Simulation summary

r²SCAN+rVV10 run on NH2/NH-terminated β-Si3N4(0001) (6.0 NH2 nm⁻², 6.0 NH nm⁻²), band of the symmetric N-H stretch of weakly hydrogen-bonded NH2 bonded to Si (one mode per cell) at the reacting site after the step N-H* + SiMe2(NMe2)2 → N-SiMe2(NMe2)* + HNMe2, 1.5 nm² supercell (remark: the product may have lower forms) finished: mean bond length ⟨r⟩ of the stretching bonds = 1.013 angstrom, longitudinal Cartesian force constant between the bonded atoms = 41.1 eV/Å², H-bond length d(H···N) = 2.29 angstrom
r²SCAN+rVV10 run on H/Si(001)-(2×1) (fully covered apart from the reacting sites), band of the antisymmetric Si-H stretch of SiH3 bonded to Ge (2 modes per cell) at the reacting site after the step SiH4(g) → SiH3* + H* (at the two atoms of one dimer (bare Si and bare Ge)), 2.4 nm² supercell (remark: the product may have lower forms) finished: mean bond length ⟨r⟩ of the stretching bonds = 1.485 angstrom, longitudinal Cartesian force constant between the bonded atoms = 16.7 eV/Å²
GGA-PBEsol run on OH-terminated amorphous SiO2 (4.1 OH nm⁻²), band of the antisymmetric C-H stretch of CH3 bonded to N (mixed with the antisymmetric C-H stretch of CH3 bonded to Si; the lower in wavenumber of 2 such; one mode per cell) at the reacting site before the step O-H* + O-SiMe2(NMe2)* → (O)2SiMe2* + HNMe2 (earlier: SiMe2(NMe2)2 binds at O-H and loses NMe2 as HNMe2), 1.5 nm² supercell (remark: one small patch, and a learned potential made the glass) finished: mean bond length ⟨r⟩ of the stretching bonds = 1.103 angstrom
rev-vdW-DF2 run on (NH2 + H)/AlN(10-10) at full coverage (one NH2 atop each surface Al, one H atop each surface N), band of the antisymmetric C-H stretch of CH3 bonded to N (the higher in wavenumber of 2 such; 3 modes per cell) at the reacting site after the step N-H* + Hf(NMe2)4 → N-Hf(NMe2)3* + HNMe2, 0.9 nm² supercell (remark: the product may have lower forms) finished: mean bond length ⟨r⟩ of the stretching bonds = 1.105 angstrom
GGA-PBEsol run on otherwise hydrogen-terminated Ge(110) surface, band of the antisymmetric Si-Cl stretch of Cl bonded to Si (one mode per cell) at the reacting site after the step SiH2Cl2(g) → SiHCl2* + H* (at two bonded surface atoms (bare Ge and bare Ge)), 1.4 nm² supercell (remark: the product may have lower forms) finished: mean bond length ⟨r⟩ of the stretching bonds = 2.063 angstrom
rev-vdW-DF2 run on hydroxylated cubic bixbyite In2O3(111) at a bridging OH coverage of 3.4 per nm², band of the antisymmetric Mo-O stretch of O bonded to In and Mo (2 modes per cell) at the reacting site after the step O-H* + MoO2Cl2 → O-MoO2Cl* + HCl, 1.8 nm² supercell (remark: the product may have lower forms) finished: mean bond length ⟨r⟩ of the stretching bonds = 1.743 angstrom
r²SCAN+rVV10 run on TiN(111), with a full layer of O in the places of the next N, band of the antisymmetric Ti-O stretch of O bonded to three Ti (22 modes per cell), 0.9 nm² cell (remark: an idealized termination) finished: mean bond length ⟨r⟩ of the stretching bonds = 1.957 angstrom, longitudinal Cartesian force constant between the bonded atoms = 3.6 eV/Å²
GGA-PBEsol run on hydroxylated monoclinic HfO2(-111), with 2.3 terminal OH and 2.3 bridging OH per nm², band of the antisymmetric C-H stretch of CH2 bonded to C and S (mixed with the antisymmetric C-H stretch of CH3 bonded to C; one mode per cell) at the reacting site after the step OH* + EtSH → SEt* + H2O, 1.3 nm² cell (remark: the product may have lower forms) finished: mean bond length ⟨r⟩ of the stretching bonds = 1.103 angstrom
rev-vdW-DF2 run on surface-hydroxylated α-Al2O3(0001) with bridge-bonded OH at an areal density of 15.3 nm⁻², band of the O-H stretch of hydrogen-bonded OH bonded to two Al and Hf (2 modes per cell) at the reacting site after the step O-H* + Hf(MeCp)2Me(OMe) → O-Hf(MeCp)2(OMe)* + CH4, 1.4 nm² supercell (remark: the product may have lower forms) finished: mean bond length ⟨r⟩ of the stretching bonds = 0.995 angstrom
GGA-PBEsol run on zinc-blende ZnS(110), with one H2S for each top Zn, a third of them split into SH and H, band of the Zn-S stretch of SH bonded to Zn (2 modes per cell), 1.2 nm² cell finished: mean bond length ⟨r⟩ of the stretching bonds = 2.291 angstrom
GGA-PBEsol run on hydrogen-terminated Si-face 4H-SiC(0001) surface (one H on each surface Si), band of the Si-H stretch of SiH bonded to three C (3 modes per cell) at the reacting site after the step Si-H* + SiMe3(NMe2) → Si-SiMe3* + HNMe2, 1.0 nm² supercell (remark: the product may have lower forms) finished: mean bond length ⟨r⟩ of the stretching bonds = 1.493 angstrom
GGA-PBEsol run on Ru(0001) (clean), band of the Ru-O stretch of O bonded to Mo and Ru (the lower in wavenumber of 2 such; one mode per cell) at the reacting site after the step MoO2Cl2 → MoO2Cl* + Cl*, 1.0 nm² supercell (remark: the product may have lower forms) finished: mean bond length ⟨r⟩ of the stretching bonds = 2.057 angstrom